According to vdW-DF, a neutral Na vacancy in Na6CdCl8 in Fm-3m (30-atom cell) (remark: doubtful) has a M_tot per cell of 1 Bohr magnetons.
At the GGA-PBEsol level, the (100) surface of AuCuBi in P4/nmm (6.3 Å film) shows a nearest-neighbor distance averaged over all atoms of 2.679 angstrom, a geometric slab thickness excluding atomic radii of 4.408 angstrom and a shortest interatomic contact of 2.591 angstrom.
According to GGA-PBE, a neutral H interstitial in Cu3PS4 in Pmn21 (32-atom cell, from the pure elements) (remark: doubtful: it includes the strain energy of another functional's geometry) has a formation energy E_f of 1.55 eV.
According to GGA-PBEsol, the (100) surface of W2MoSi6 in C2/m, No. 12 (film 11.8 angstroms in thickness) has a surface energy of 2.76 J/m^2.
According to r²SCAN, cubic perovskite CsCdBr3 in Pm-3m has a bulk elastic modulus of 30 GPa.
At the GGA-PBEsol level, Al-site Sc (site 3 of 5) in GaAl5N6 in P3m1, No. 156 (1/20 substitution) shows a theoretical widest DOS gap near the Fermi level EF of 3.382 eV and a theoretical HOMO-LUMO energy gap ΔEHL of 3.382 eV.
At the vdW-DF-cx level, Pb4SnSe5 in I4/mmm (remark: doubtful: it includes the strain energy of another functional's geometry) shows a formation energy of -0.59 eV per atom.
According to optB88-vdW, K4BiSbO5 in Amm2, No. 38 has an average volume per atom of 22.0 Å3/atom.
According to AM05, Ag substituting for Ni in YNi2Si2 in I4/mmm (1 in 10) has an average DOS within approximately ±0.4 eV of the Fermi level of 0.569 states/eV per atom.
According to HSE06@PBE, Hf-site Ta (site 2 of 2) in ordered HfGe0.5Si0.5O4 in C2, No. 5 (1/4 substitution) has a theoretical widest DOS gap near the Fermi level EF of 4.051 eV, a theoretical HOMO-LUMO energy gap ΔEHL of 1.850 eV, a M_tot per cell of 1 Bohr magnetons and a largest atomic spin magnetic moment of 0.706 Bohr magnetons.
According to LDA, cubic SrCl2 (remark: doubtful: it includes the strain energy of another functional's geometry) has a formation energy of -2.73 eV per atom. When SrCl2 (Fm-3m) is measured, the formation enthalpy is -828.4 kJ/mol, or -2.862 eV/atom (298 K).
According to GGA-PBE, Hf-site Zr (site 2 of 3) in Hf5TiN6 in P-3m1, No. 164 (1/20 substitution) has an average DOS within approximately ±0.4 eV of the Fermi level of 0.327 states/eV per atom.